DFT results

Task: estimate the DD-RSH-CAM result for Ta at an interstitial site in corundum (Al2O3) (remark: the guest may have taken a host atom's site).
Answer: d_min(Ta–O), q = +5 1.84 Å and d_min(Ta–O), q = +4 1.86 Å